HSE06 + spin-orbit coupling gives electrons in ZrGeF6 (P2/c) a peak thermoelectric power factor per relaxation time at 300 K of 7.7 ×10¹⁰ W/(m K² s), a peak thermoelectric power factor per relaxation time at 600 K of 8.8 ×10¹⁰ W/(m K² s) and a peak thermoelectric power factor per relaxation time at 900 K of 8.3 ×10¹⁰ W/(m K² s).
HSE06 + spin-orbit coupling gives CB electrons in defect chalcopyrite HgGa2Se4 (I-4, tetragonal) a maximum PF/τ at 600 K with a Seebeck coefficient of at least 100 μV/K in magnitude of 4.4 ×10¹⁰ W/(m K² s) and a maximum PF/τ at 900 K with a Seebeck coefficient of at least 100 μV/K in magnitude of 8.5 ×10¹⁰ W/(m K² s).
r²SCAN + spin-orbit coupling predicts that free holes in IrSb3 (Im-3, cubic) (remark: The undoped crystal's own electrons and holes change the coefficient by 10 μV/K or more up to 10¹⁸ per cm³ at 600 K and up to 10¹⁸ at 900 K, and the second set's often at heavier doping and lower temperature too. Those values hang on the gap, and on giving electrons and holes the same relaxation time. HSE06 gives these bands a gap of 0.70 eV) has a maximum PF/τ at 900 K with a Seebeck coefficient of at least 100 μV/K in magnitude of 5.6 ×10¹⁰ W/(m K² s).
r²SCAN + spin-orbit coupling gives holes in Cu2HgGeSe3S (Cm) (remark: The undoped crystal's own electrons and holes change the coefficient by 10 μV/K or more up to 10¹⁹ per cm³ at 300 K, up to 10²⁰ at 600 K and up to 10²⁰ at 900 K, and the second set's often at heavier doping and lower temperature too. Those values, of which some even have their sign reversed, hang on the gap, and on giving electrons and holes the same relaxation time. r2SCAN usually makes a gap too narrow. HSE06 gives these bands a gap of 0.58 eV) a maximum PF/τ at 300 K with a Seebeck coefficient of at least 100 μV/K in magnitude of 13 ×10¹⁰ W/(m K² s).
r²SCAN + spin-orbit coupling gives CB electrons in SrAl2S4 (Cccm, orthorhombic) a maximum PF/τ at 300 K with a Seebeck coefficient of at least 100 μV/K in magnitude of 6.8 ×10¹⁰ W/(m K² s).
HSE06 + spin-orbit coupling gives free holes in AgCuCdSiSe4 (I-4, tetragonal) a peak thermoelectric power factor per relaxation time at 300 K of 19 ×10¹⁰ W/(m K² s), a peak thermoelectric power factor per relaxation time at 600 K of 50 ×10¹⁰ W/(m K² s) and a peak thermoelectric power factor per relaxation time at 900 K of 73 ×10¹⁰ W/(m K² s).
r²SCAN + spin-orbit coupling gives CB electrons in ZnGa2Te3S (P1, triclinic) a peak thermoelectric power factor per relaxation time at 300 K of 7.2 ×10¹⁰ W/(m K² s), a peak thermoelectric power factor per relaxation time at 600 K of 25 ×10¹⁰ W/(m K² s) and a peak thermoelectric power factor per relaxation time at 900 K of 45 ×10¹⁰ W/(m K² s).
HSE06 + spin-orbit coupling predicts that CB electrons in CuAlSeS (I212121, orthorhombic) has a maximum PF/τ at 300 K with a Seebeck coefficient of at least 100 μV/K in magnitude of 1.9 ×10¹⁰ W/(m K² s), a maximum PF/τ at 600 K with a Seebeck coefficient of at least 100 μV/K in magnitude of 9.8 ×10¹⁰ W/(m K² s) and a maximum PF/τ at 900 K with a Seebeck coefficient of at least 100 μV/K in magnitude of 24 ×10¹⁰ W/(m K² s).
HSE06 + spin-orbit coupling gives CB electrons in Cu2HgSiSe2S2 (Fmm2, orthorhombic) a peak thermoelectric power factor per relaxation time at 300 K of 3.3 ×10¹⁰ W/(m K² s), a peak thermoelectric power factor per relaxation time at 600 K of 13 ×10¹⁰ W/(m K² s) and a peak thermoelectric power factor per relaxation time at 900 K of 26 ×10¹⁰ W/(m K² s).
HSE06 + spin-orbit coupling gives free holes in LiTlHPO3 (C2, monoclinic) a peak thermoelectric power factor per relaxation time at 300 K of 22 ×10¹⁰ W/(m K² s), a peak thermoelectric power factor per relaxation time at 600 K of 36 ×10¹⁰ W/(m K² s) and a peak thermoelectric power factor per relaxation time at 900 K of 42 ×10¹⁰ W/(m K² s).
HSE06 gives electrons in Ba5Si8O21 (C2/c) a peak thermoelectric power factor per relaxation time at 300 K of 2.8 ×10¹⁰ W/(m K² s), a peak thermoelectric power factor per relaxation time at 600 K of 7.1 ×10¹⁰ W/(m K² s) and a peak thermoelectric power factor per relaxation time at 900 K of 11 ×10¹⁰ W/(m K² s).
r²SCAN + spin-orbit coupling gives free holes in CsTaB2O6 (Pmn21, orthorhombic) a peak thermoelectric power factor per relaxation time at 300 K of 25 ×10¹⁰ W/(m K² s), a peak thermoelectric power factor per relaxation time at 600 K of 43 ×10¹⁰ W/(m K² s) and a peak thermoelectric power factor per relaxation time at 900 K of 51 ×10¹⁰ W/(m K² s).
r²SCAN + spin-orbit coupling predicts that CB electrons in CuZn2AlTe4 (I-42m, tetragonal) has a peak thermoelectric power factor per relaxation time at 300 K of 18 ×10¹⁰ W/(m K² s), a peak thermoelectric power factor per relaxation time at 600 K of 58 ×10¹⁰ W/(m K² s) and a peak thermoelectric power factor per relaxation time at 900 K of 100 ×10¹⁰ W/(m K² s).
HSE06 + spin-orbit coupling gives free holes in SiO2 (Cmc21, orthorhombic) (remark: The holes are so heavy that they may hop rather than move in bands, which the calculation assumes) a peak thermoelectric power factor per relaxation time at 300 K of 5.1 ×10¹⁰ W/(m K² s), a peak thermoelectric power factor per relaxation time at 600 K of 6.6 ×10¹⁰ W/(m K² s) and a peak thermoelectric power factor per relaxation time at 900 K of 7.3 ×10¹⁰ W/(m K² s).
HSE06 + spin-orbit coupling predicts that electrons in CuGaGeS4 (I-4) has a peak thermoelectric power factor per relaxation time at 300 K of 7.2 ×10¹⁰ W/(m K² s), a peak thermoelectric power factor per relaxation time at 600 K of 22 ×10¹⁰ W/(m K² s) and a peak thermoelectric power factor per relaxation time at 900 K of 39 ×10¹⁰ W/(m K² s).
r²SCAN + spin-orbit coupling gives CB electrons in BaCa2BiAs (P4mm, tetragonal) a peak thermoelectric power factor per relaxation time at 300 K of 9.1 ×10¹⁰ W/(m K² s), a peak thermoelectric power factor per relaxation time at 600 K of 25 ×10¹⁰ W/(m K² s) and a peak thermoelectric power factor per relaxation time at 900 K of 43 ×10¹⁰ W/(m K² s).